| Formula | Method | Interfacial separation [Å] |
|---|---|---|
| RuAl(110)/Zr-terminated CaZrO$_{3}$(010) | r²SCAN+rVV10 | 1.49 |
| Cu(001)/TiO2-terminated SrTiO$_{3}$(001) | r²SCAN+rVV10 | 2.09 |
| Li(110)/CaF$_{2}$(110) | r²SCAN+rVV10 | 2.61 |
| Re(0001)/β-gallia-structured Ga$_{2}$O$_{3}$(010) | r²SCAN+rVV10 | 1.45 |
| Ir(001)/polar orthorhombic hafnia-structured ZrO$_{2}$(100) | r²SCAN+rVV10 | 1.51 |
| Ta(110)/Zr-terminated SrZrO$_{3}$(010) | r²SCAN+rVV10 | 2.22 |
| Hf(0001)/YF$_{3}$(010) | r²SCAN+rVV10 | 1.33 |
| Os(0001)/TiC(110) | r²SCAN+rVV10 | 1.48 |
| Ni(001) on ZnO(11−20) (wurtzite structure) | r²SCAN+rVV10 | 1.77 |
| Pd(001)/MgCO$_{3}$(10$\bar{1}$4) | r²SCAN+rVV10 | 2.17 |
| Zr(0001) on Zr-ended SrZrO3(010) (orthorhombic perovskite structure) | r²SCAN+rVV10 | 1.41 |
| W(110)/ScPO$_{4}$(100) | r²SCAN+rVV10 | 2.09 |
| Ni(001)/bixbyite-structured In$_{2}$O$_{3}$(110) | r²SCAN+rVV10 | 1.66 |
| Nb(110)/KTaO$_{3}$(110) | r²SCAN+rVV10 | 1.37 |
| W(110)/Y$_{2}$Si$_{2}$O$_{7}$(110) | r²SCAN+rVV10 | 1.66 |
| TiN(001)/corundum-structured Al$_{2}$O$_{3}$(0001) | r²SCAN+rVV10 | 2.18 |
| V(110)/polar orthorhombic hafnia-structured ZrO$_{2}$(210) | r²SCAN+rVV10 | 1.32 |
| Ru(0001)/Zr-terminated CaZrO$_{3}$(010) | r²SCAN+rVV10 | 1.80 |
| Ir(001)/Zr-terminated CaZrO$_{3}$(010) | r²SCAN+rVV10 | 2.04 |
| CuAu(101)/polar orthorhombic hafnia-structured HfO$_{2}$(100) | r²SCAN+rVV10 | 2.01 |
| Ir(001) on YPO4(100) (zircon structure) | r²SCAN+rVV10 | 2.00 |
| Al(111)/YAlO$_{3}$(001) | r²SCAN+rVV10 | 1.90 |
| Ir(001)/MgO(001) | r²SCAN+rVV10 | 2.42 |